{"compound": "wurtzite AlN", "system": "complex formed by Al-site Zr and Al-site Zr, charge +1, spin 1/2, about Cs symmetry, nucleus: Al with 4 N at 1.85 to 1.90 Å, 3.25 Å from the atom with the most spin", "method": "r2SCAN on HSE06 geometries", "remark": "the isotropic part lacks core polarization", "isotropic ²⁷Al HFCC [MHz]": 10.4, "²⁷Al anisotropic hyperfine constant b (A∥ = a + 2b) [MHz]": 0.86}
{"compound": "alpha-Al2O3", "space_group": "R-3c", "system": "Ca on Al's site next to Ga on Al's site, charge 0, spin 1/2, about C1 symmetry, nucleus: Al with 6 O at 1.85 to 1.97 Å, 1.87 Å from the atom with the most spin", "method": "r2SCAN on HSE06 geometries", "remark": "the isotropic part lacks core polarization", "isotropic ²⁷Al HFCC [MHz]": -13.4, "²⁷Al anisotropic hyperfine constant b (A∥ = a + 2b) [MHz]": 0.67}